tetragonal ordered Mg0.2Hg0.4Zn0.4Se (space group I-4m2) by PBEsol → K_0 55 GPa
tetragonal Pd2WTa (space group P4mm) by PET-MAD-S 1.6 (machine-learned potential) (remark: doubtful: the cell is unstable against strain in DFT) → K_0 213 GPa
tetragonal CuRh2Ti (space group P4/mmm) by PET-OMat-S (machine-learned potential) → K_0 191 GPa
cubic InCoSb (space group F-43m) by PBEsol → K_0 106 GPa
monoclinic GaAgMgTe3 (space group Cm) by HSE03 → K_0 40 GPa
monoclinic CuMo3 (space group P2/m) by PET-OMat-S (machine-learned potential) → K_0 213 GPa
Cd3ZnSTe3 (space group P3m1) by PBEsol → K_0 46 GPa
rhombohedral strontium plumbate (space group R-3) by PBEsol → K_0 102 GPa